Compound & Symmetry & System & Functional & Remark & Result \\
\hline
Ni2Al3 & P-3m1 & sodium substituting for aluminum, lowest-energy inequivalent site & optB86b-vdW on r2SCAN geometries & not checked against measurements & Na impurity formation energy, referenced to bulk Na and bulk Al 2.89 eV \\
Ru(CO)4 adsorbed on Ru/Si-terminated CsCl-type RuSi(110) precovered with 4.1 I per nm² & - & 0.97 nm² cell & RPBE//rev-vdW-DF2 & the same calculation in rev-vdW-DF2 missed its lab check on clean surfaces; it may split as it lands & weakening of adsorption relative to the clean surface (positive if weaker) 1.77 eV \\